Heusler ScPd2In (space group Fm-3m) / anisotropic Eliashberg theory in PBEsol / Tc (aniso. Eliashberg): 0.6 K
MoTiSi (space group P-62m) / DFT (r2SCAN) / mass per unit volume: 6.34 g/cm³ / E_hull (compound itself excluded from the hull): 56 meV/atom / atomisation energy per atom: 5.58 eV per atom / DOS(EF): 0.90 per eV per atom
BeIr2LuSi (space group I4mm) / DFT (r2SCAN) / ΔEf: -0.95 eV per atom
GaPtGe (space group P4/nmm), wavelength: 1240, thickness: 10 / r2SCAN, for the best-conducting or the mean polarisation / ħω_p of the lowest plasmon (most conductive polarisation or polarisation average): 16.38 eV